crystal & space group & case & observed & functional & calculated minimum direct band gap [eV] \\
\hline
YVO4 & I41/amd & -4.5% biaxial strain in the (001) plane & unstrained YVO4 (I41/amd): band gap = 3.7 eV (phosphor host, Eu activated) & HSE06 hybrid DFT & 4.469 \\
cubic SnTiF₆ & Fm3̄m & cell parameters taken from SnHfF₆ & - & DSH & 7.481 \\
Pb4Cd2S3Se3 & C2/m & - & - & HSE06 hybrid DFT & 1.201 \\
orthorhombic BaGeF₄ & Amm2 & - & - & HSE06 hybrid DFT & 6.093 \\
hexagonal ordered BCl₁.₅I₁.₅ & P6̄ & at 1.5 GPa & - & HSE06+D3 & 3.597 \\
orthorhombic HgV₂O₆ & Amm2 & - & - & DFT (PBEsol) & 1.158 \\
monoclinic MgCd₂Zn₃Se₆ & Cm & - & - & HSE06 hybrid DFT & 2.006 \\
orthorhombic Al₃PSb₂ & Pmm2 & - & - & CAM-B3LYP & 3.737 \\